Calculated properties

CaNi4Ga4 [P42/nmc] by DFT (r2SCAN) => average Bader charge of Ca 1.40 e, average Bader charge of Ni -0.41 e, average Bader charge of Ga 0.06 e
orthorhombic V₅Ru₆Ga [Cmmm, No. 65] by DFT (r2SCAN) => average Bader charge of V 1.14 e, average Bader charge of Ru -1.01 e, average Bader charge of Ga 0.35 e